DFT results

Ag₂GeMg₂₉O₃₂ [Cmmm, #65]
functional: r²SCAN
shear modulus: 111 GPa
Young's modulus: 271 GPa

Al₅As₂GaSb₄ [P4̄m2, #115]
functional: r2SCAN+rVV10
shear modulus: 36 GPa
Young's modulus: 90 GPa